Simulation summary

Q: What does GGA-PBEsol give for a ZrSnTe4(110) slab [Imma] (8.4 Å thick layer) (remark: doubtful)?
A: The density of states within about 0.2 eV of the Fermi level is 0.336 states/eV per atom.